First-principles data

## Ca2Al2O5 (Ima2, #46), at 4 GPa
SevenNet-0 (machine-learned potential) results
V/N: 11.3 Å3/atom

## perovskite-type Mn4C
DFT (r2SCAN) results
remark: doubtful
V/N: 12.2 Å3/atom

## Mg3Zn4Si2 (P-62m, #189)
DFT (PBEsol) results
V/N: 16.5 Å3/atom

## InGa2TeSe2 (P3m1, #156), at 2 GPa
MACE-MPA-0+D3(BJ) (machine-learned potential) results
V/N: 26.3 Å3/atom

## Bi2AsSe2 (C2/m, #12)
rev-vdW-DF2 results
V/N: 27.8 Å3/atom

## PtNi2CuAl4 (P4mm, #99)
hybrid DFT (HSE06) results
V/N: 12.8 Å3/atom

## Ba2TiO3F2 (P4/nmm, #129)
SevenNet-l3i5 (machine-learned potential) results
V/N: 16.3 Å3/atom

## Ti4SnSiC2 (P-6m2), -0.5% uniaxial strain along [11-20]
hybrid DFT (HSE06) results
V/N: 13.6 Å3/atom